{"formula": "RuNb2Ti2", "sg": "R-3m", "xc": "HISS", "remark": "without LO-TO splitting", "highest phonon wavenumber at q = 0 (without LO–TO splitting) [cm⁻¹]": 278}
{"formula": "SrCaCoAl", "sg": "Cm", "xc": "PBEsol", "DOS within ~0.4 eV of E_F [states/eV per atom]": 0.871, "frequency of the highest optical mode at Γ in the computed cell [cm⁻¹]": 333.6}
{"formula": "MgHfO3", "sg": "C2/m", "xc": "SevenNet-0+D3(BJ) (machine-learned potential)", "remark": "without LO-TO splitting", "highest phonon wavenumber at q = 0 (without LO–TO splitting) [cm⁻¹]": 712}
{"formula": "Rb2AgAuSe2", "sg": "P-6m2", "case": "on the lattice of Rb2AgAuTe2", "xc": "r²SCAN", "mean nearest-neighbour distance [angstrom]": 3.099, "average distance from the Se site to its 3 nearest neighbors [angstrom]": 2.754}
{"formula": "AlGaMn4", "sg": "Cmmm", "xc": "LDA", "remark": "doubtful: it includes the strain energy of another functional's geometry", "E_form [eV atom⁻¹]": -0.24}
{"formula": "CuMgTe2", "sg": "Amm2", "case": "fixed MgAgTe2 cell", "xc": "PBEsol", "DOS within ~0.2 eV of E_F [states/eV per atom]": 0.494, "⟨v_F⟩ [10⁵ m/s]": 4.458, "directionally averaged bare plasma frequency [eV]": 3.520, "product of resistivity and electron mean free path, averaged over directions [10⁻¹⁶ Ω m²]": 20.76}
{"formula": "Ag2HSeI", "sg": "P21/m", "xc": "PBEsol", "lowest q = 0 optical phonon frequency ν_opt (minus sign if imaginary) [cm⁻¹]": 19.14}
{"formula": "SnCdMgS3", "sg": "P3m1", "xc": "LDA", "direction-averaged hole mass m_h (harmonic mean) [m₀]": 0.510}
{"formula": "SnAu2MgCa", "sg": "I-4m2", "xc": "HISS", "lowest q = 0 optical phonon frequency ν_opt (minus sign if imaginary) [cm⁻¹]": 52.11}
{"formula": "Al2CO", "sg": "P-4m2", "case": "(001) in-plane biaxial strain of +1.5%", "xc": "PBEsol", "atomic volume [Å3/atom]": 11.2}
{"formula": "Ta2Hf2CN3", "sg": "P3m1", "case": "fixed Hf2Zr2CN3 cell", "xc": "r2SCAN+SOC", "calculated bandgap [eV]": 0.00}
{"formula": "Au2ZnSiS4", "sg": "I-42m", "xc": "RS-DDH", "calculated lowest direct band-gap energy E_dir [eV]": 1.296}
{"formula": "GaFe2B2", "sg": "P2/m", "xc": "HSE06", "DOS within ~0.4 eV of E_F [states/eV per atom]": 0.194, "spin polarisation of the electronic states near the Fermi level [%]": -39.76, "largest local magnetic moment (spin contribution) [Bohr magnetons]": 1.909}
{"formula": "KBaBi", "sg": "F-43m", "xc": "r²SCAN", "atomic volume [Å3/atom]": 48.9}
{"formula": "CuAuCa2", "sg": "Fm-3m", "xc": "SevenNet-l3i5 (machine-learned potential)", "lowest q = 0 optical phonon frequency ν_opt (minus sign if imaginary) [cm⁻¹]": 47.46}
{"formula": "AgCoTe4", "sg": "P2/m", "case": "at 1 gigapascals", "xc": "HSE06", "remark": "without LO-TO splitting", "highest phonon wavenumber at q = 0 (without LO–TO splitting) [cm⁻¹]": 260}
{"formula": "BeSe", "sg": "P63/mmc", "xc": "SevenNet-l3i5+D3(BJ) (machine-learned potential)", "atomic volume [Å3/atom]": 14.2}
{"formula": "MoN", "sg": "P63/mmc", "case": "+2.4% biaxial strain in the (11-20) plane, other dimensions held", "xc": "r²SCAN", "DOS within ~0.2 eV of E_F [states/eV per atom]": 0.380, "energy relative to the unstrained structure [meV/atom]": 31.24, "average in-plane stress (σ_xx + σ_yy)/2 (tensile > 0) [GPa]": 19.68}
{"formula": "Ga2S2Se", "sg": "Cc", "case": "(001) in-plane biaxial strain of -3%, no out-of-plane cell relaxation", "xc": "Hartree-Fock", "remark": "without LO-TO splitting", "highest phonon wavenumber at q = 0 (without LO–TO splitting) [cm⁻¹]": 436}
{"formula": "Ni2Nb3Ta", "sg": "Amm2", "case": "(100) in-plane biaxial strain of -2.4%", "xc": "HSE06", "calculated bandgap [eV]": 0.00}
{"formula": "Mg3CdS3Se", "sg": "Pmm2", "xc": "PBEsol", "remark": "without LO-TO splitting", "highest phonon wavenumber at q = 0 (without LO–TO splitting) [cm⁻¹]": 376}
{"formula": "ZrHf2CN2", "sg": "I4mm", "xc": "PBEsol", "second-order elastic constant C33 [GPa]": 550.7, "second-order elastic constant C44 [GPa]": 159.0, "directionally averaged bare plasma frequency [eV]": 6.724, "intraband plasma frequency ω_p (E ∥ ab) [eV]": 7.322, "ħω_p,c [eV]": 5.331, "product of resistivity and electron mean free path, averaged over directions [10⁻¹⁶ Ω m²]": 10.15}
{"formula": "CdRbP", "sg": "P63/mmc", "xc": "PBEsol+D3(BJ)", "direction-averaged hole mass m_h (harmonic mean) [m₀]": 0.095, "Voigt–Reuss–Hill shear modulus [GPa]": 24.23, "modulus of elasticity (Hill average) [GPa]": 59.57, "second-order elastic constant C11 [GPa]": 103.7, "second-order elastic constant C12 [GPa]": 38.82}
{"formula": "TaRuNiCu", "sg": "Pmmm", "case": "-2.4% biaxial strain in the (001) plane", "xc": "HISS", "remark": "without LO-TO splitting", "highest phonon wavenumber at q = 0 (without LO–TO splitting) [cm⁻¹]": 272}
{"formula": "SnGeSi2O8", "sg": "C2/m", "xc": "LDA", "electron effective mass [m₀]": 0.33}
{"formula": "zinc-blende BN", "measured": "formation enthalpy -266.1 kJ/mol, or -1.379 eV/atom (cubic (c-BN), 298 K)", "xc": "HSE06", "remark": "doubtful: it includes the strain energy of another functional's geometry", "E_form [eV atom⁻¹]": -1.29}
{"formula": "B1 ScS", "case": "-1.5% axial strain in the [001] direction", "xc": "rev-vdW-DF2", "remark": "without LO-TO splitting", "highest phonon wavenumber at q = 0 (without LO–TO splitting) [cm⁻¹]": 353}
{"formula": "Zn6S5Te", "sg": "P3m1", "xc": "EV93", "remark": "doubtful", "mean high-frequency relative permittivity": 5.763, "static refractive index n(0) averaged over directions": 2.401}
{"formula": "SnCdAg2S4", "sg": "Pm", "xc": "PBEsol", "atomic volume [Å3/atom]": 23.9}
{"formula": "Al3InP3Sb", "sg": "Pmm2", "case": "(001) in-plane biaxial strain of -3%", "xc": "PET-OMAD-S (machine-learned potential)", "lowest q = 0 optical phonon frequency ν_opt (minus sign if imaginary) [cm⁻¹]": 57.62}
{"formula": "In2PSb", "sg": "Cm", "xc": "PET-OMAD-S (machine-learned potential)", "atomic volume [Å3/atom]": 29.6}
{"formula": "GaTiB", "sg": "P-6m2", "case": "(0001) in-plane biaxial strain of -0.5%", "xc": "r²SCAN", "remark": "without LO-TO splitting", "highest phonon wavenumber at q = 0 (without LO–TO splitting) [cm⁻¹]": 654}